Computed values

When the gas-phase ion-pair formation e⁻ + Ga(iPr)2 → Ga(iPr)⁺ + iPr⁻ + e⁻ is calculated with CCSD(T)//ωB97X-D3(BJ) (remark: not checked against measurements), the thermochemical reaction threshold ΔE(0 K) is 8.50 eV.